Calculated properties

Task: estimate the DFT (r2SCAN) result for molybdenum (Mo) (Im$\bar{3}$m, no. 229) (in uniaxial strain normal to (110), lateral lattice held) (remark: not checked against measurements; approximate; only a few wavevectors were tested).
Answer: critical true stress σ$_c$ (phonon instability occurs first) 43.9 GPa and nominal tensile strain at the onset of instability 20.9 %

Task: estimate the hybrid DFT (HSE06) result for B on a lattice site complexed with N on a lattice site (B$_{Si}$–N$_{Si}$) in silicon (Si) (in its lowest form at each charge) (remark: a charge isn't stable at this strain).
Answer: formation energy relative to the unstrained crystal at +2% biaxial strain in the (001) plane, most stable orientation, defect charge -1, Fermi energy at the valence band edge 268 meV

Task: estimate the ωB97M-V/C-PCM//B3LYP-D4 result for the oxidative attack of aqueous HO$_2$⁻ on the Ge–Si bond of the GeH$_2$(OH)–SiH$_3$ cluster model of SiGe (3 further explicit waters, etchant at 1 mol/L, multistep oxidation) (remark: this method missed its lab check; the change with temperature is unreliable; ωB97M-V's barriers for Ge and SiGe are far above those from measured etch rates).
Answer: log10 of the per-bond transition state theory rate in s⁻¹ at 80 °C in 1 M etchant 8.0

Q: What does BEEF-vdW on rev-vdW-DF2 geometries give for an ordered monolayer of the aminosilane C22H49NSi (O-H* + R-SiMe2(NMe2) → O-SiMe2R* + HNMe2, R = octadecyl) on low-cristobalite SiO$_2$(101) with single (non-geminal) silanols at an areal density of 4.9 nm⁻² (2.45 molecules per nm², 2 per cell) (remark: this kind of calculation missed its lab check; such changes were mostly too negative)?
A: The work function change upon coating (vacuum level shift, no band bending) is -0.64 eV.